DFT results

Zr-Au compound ZrAu2 in I4/mmm, (110) surface, slab: large
functional: r²SCAN
adsorption energy of F by r2SCAN: -2.14 eV

ordered BiHf2.5Ti8.5O24 in P1
functional: HSE06
net magnetic moment: 0.00 μB per atom

yttrium hafnium zirconium nitride (YHf2ZrN4) in R-3m
functional: PBEsol
bulk modulus: 249 GPa

reidite (zirconium orthosilicate), vacant oxygen site
functional: r²SCAN, against HSE06's band edges
O vacancy's donor level below the conduction-band bottom: 2.21 eV
defect's deepest level, from the nearer band edge: 2.21 eV
defect's acceptor level, above the valence-band top: 5.28 eV

Sr3ScAlN4 in Pnna, neutral N vacancy
functional: r²SCAN+rVV10
change of the net moment by a vacancy: 1 μB

ZnBeAlPN4 in I-4
functional: r²SCAN
calculated band gap: 3.51 eV

CsBaBi2Nb3O12 in R32
functional: r²SCAN
density: 5.54 g/cm³
energy above competing phases: 73 meV/atom
cohesive energy: 5.66 eV/atom

magnesium platinum germanide (MgPtGe) in P-62m, (30-32) surface
functional: r²SCAN
work function: 4.20 eV

Ba8HfIr4Ta3O24 in Pm-3m
functional: r²SCAN
volume: 13.4 Å³ per atom

NbMoTcS6 in P63/m, (0001) surface
functional: r²SCAN+rVV10
surface energy: 0.18 J/m²

scheelite-type BaWO4 in I41/a, (114) surface
functional: r²SCAN
surface energy: 0.55 J/m²

lithium bismuth oxide (LiBi3O8) in Cmmm
functional: r²SCAN+rVV10
shear modulus: 54 GPa
Young's modulus: 141 GPa

Ba4LaAsS4 in I4/m
functional: r²SCAN+rVV10
bulk modulus: 49 GPa

Y-Ir compound Y5Ir13 in P-6m2
functional: r²SCAN
volume: 17.6 Å³ per atom

V-Ru-Pt compound V4Ru2Pt3 in I4/mmm
functional: r²SCAN
volume: 14.1 Å³ per atom

ScAlSiTe in P-3m1
functional: r²SCAN+rVV10
bulk modulus: 42 GPa